{"compound": "lutetium iridium boride LuIr₃B₂", "space_group": "P6/mmm", "method": "RPBE", "remark": "not checked against measurements; the phonons aren't converged; the lattice has imaginary phonons at 295 K in one or more functionals", "electron-phonon interaction constant lambda": 1.15, "transport electron-phonon coupling constant λ_tr along a": 1.24, "transport electron-phonon coupling strength λ_tr for current along c": 1.30, "Allen-Dynes logarithmic average phonon frequency [meV]": 7.85}
{"compound": "CdCu₂ Laves phase", "space_group": "P6₃/mmc", "method": "DFT-r2SCAN", "remark": "not checked against measurements", "electron-phonon interaction constant lambda": 0.288, "transport electron-phonon coupling constant λ_tr along a": 0.287, "transport electron-phonon coupling strength λ_tr for current along c": 0.295, "Allen-Dynes logarithmic average phonon frequency [meV]": 12.0}
{"compound": "lithium nickel nitride Li₅Ni₃N₃", "space_group": "P6̄2m", "method": "DFT-PBEsol", "remark": "not checked against measurements", "electron-phonon interaction constant lambda": 0.0906, "transport electron-phonon coupling constant λ_tr along a": 0.0960, "transport electron-phonon coupling strength λ_tr for current along c": 0.0839, "Allen-Dynes logarithmic average phonon frequency [meV]": 29.4}
{"compound": "B1 zirconium nitride", "method": "r2SCAN + spin-orbit coupling", "remark": "not checked against measurements; the phonons aren't converged", "electron-phonon interaction constant lambda": 0.843, "transport e-ph coupling strength λ_tr": 1.14, "Allen-Dynes logarithmic average phonon frequency [meV]": 29.2, "measured": "electron–phonon coupling constant 0.67"}